r2SCAN ΔSCF on r2SCAN+rVV10 geometries run on hydroxylated m-HfO2(-111) surface with terminal OH, bridging OH and H2O coverages of 2.3, 2.3 and 2.3 nm⁻², surface Hf atom (bonded to 6 O, and to Cl of the adsorbate; 1.9 Å below the adsorbate-free surface's top heavy atom; one of 2 alike) beside reacted Si2Cl6 (split into Cl4Si2 (on O) and 2 × Cl (on Hf)), surface coverage 0.76 nm⁻² (remark: its lab check passed, but had no case like this; other products may be lower; less sure for a transition metal in a compound) finished: Hf 4f7/2 CLS relative to the substrate component = 0.09 eV, initial-state contribution to the Hf 4f7/2 core-level shift relative to the substrate peak = 0.03 eV, relaxation contribution to the Hf 4f7/2 chemical shift with respect to the substrate peak = 0.06 eV